r2SCAN+rVV10 predicts that polar orthorhombic (Pca21) Hf0.75Zr0.25O2 with Sr on 3.12% of the cation sites and compensating vacancies on 1.56% of the O sites (zero stress, one Hf23Zr8SrO63 special quasirandom structure (SQS)) has a mean Born effective charge of Sr of 2.65 e, a mean Born effective charge of Hf of 5.21 e, a mean Born effective charge of Zr of 5.25 e and a mean Born effective charge of O of -2.61 e.
r2SCAN+rVV10 predicts that the tetragonal (P42/nmc) phase of ZrO2 doped with Sr on 3.12% of cation sites, with 1.56% of the O sites vacant for charge compensation (in-plane lattice fixed to the polar phase's (111) plane at 0% biaxial strain, most stable orientation of this phase, one Zr31SrO63 special quasirandom structure) has a mean Born effective charge of Sr of 2.60 e, a mean Born effective charge of Zr of 5.42 e and a mean Born effective charge of O of -2.71 e.
r2SCAN+rVV10 gives polar orthorhombic (Pca21) HfO2 with Sr on 6.25% of the cation sites and compensating vacancies on 3.12% of the O sites ((001) film, in-plane biaxial strain 0%, a single quasi-random Hf30Sr2O62 configuration) a mean Born effective charge of Sr of 2.65 e, a mean Born effective charge of Hf of 5.14 e and a mean Born effective charge of O of -2.57 e.
r2SCAN+rVV10 predicts that monoclinic (P21/c) HfO2 with Sr on 3.12% of the cation sites and compensating vacancies on 1.56% of the O sites (clamped to the polar phase's (001) plane at -1% biaxial strain, in its own lowest orientation, one quasi-random Hf31SrO63 cell) has a mean Born effective charge of Sr of 2.69 e, a mean Born effective charge of Hf of 5.11 e and a mean Born effective charge of O of -2.56 e.
r2SCAN+rVV10 gives polar orthorhombic (Pca21) Hf0.5Zr0.5O2 with Sr on 3.12% of the cation sites and compensating vacancies on 1.56% of the O sites ((001) film, in-plane biaxial strain +1%, a single quasi-random Zr16Hf15SrO63 configuration) a mean Born effective charge of Sr of 2.64 e, a mean Born effective charge of Hf of 5.22 e, a mean Born effective charge of Zr of 5.29 e and a mean Born effective charge of O of -2.63 e.
r2SCAN+rVV10 gives polar orthorhombic (Pca21) Hf0.5Zr0.5O2 with Sr on 9.38% of the cation sites and compensating vacancies on 4.69% of the O sites (zero stress, one Zr15Hf14Sr3O61 special quasirandom structure (SQS)) a mean Born effective charge of Sr of 2.61 e, a mean Born effective charge of Hf of 5.16 e, a mean Born effective charge of Zr of 5.27 e and a mean Born effective charge of O of -2.61 e.
r2SCAN+rVV10 predicts that the tetragonal (P42/nmc) phase of Hf0.5Zr0.5O2 doped with Sr on 6.25% of cation sites, with 3.12% of the O sites vacant for charge compensation (in-plane lattice fixed to the polar phase's (111) plane at +2% biaxial strain, most stable orientation of this phase, one Hf15Zr15Sr2O62 special quasirandom structure) (remark: the tetragonal cell is distorted, and is tetragonal only on average) has a mean Born effective charge of Sr of 2.56 e, a mean Born effective charge of Hf of 5.19 e, a mean Born effective charge of Zr of 5.32 e and a mean Born effective charge of O of -2.62 e.